DFT results

We ran r²SCAN on tetragonal Pt$_3$Ag$_2$ (space group I4/mmm) and found that its hyperbolic spectral bandwidth Δ(ħω) is 0.00 eV and its average interband ε₂ between 800 and 2500 nm is 42.
We ran r2SCAN+rVV10 on rhombohedral Ca$_2$PtGa (space group R3m) and found that its hyperbolic spectral bandwidth Δ(ħω) is 0.00 eV and its average interband ε₂ between 800 and 2500 nm is 21.
When Ca4BiAsN (space group I4mm) is calculated with r2SCAN+rVV10, the hyperbolic spectral bandwidth Δ(ħω) is 0.05 eV and the average interband ε₂ between 800 and 2500 nm is 10.
When trigonal NiAuIn$_2$ (space group P$\bar{3}$m1) is calculated with r²SCAN, the hyperbolic spectral bandwidth Δ(ħω) is 0.00 eV and the average interband ε₂ between 800 and 2500 nm is 28.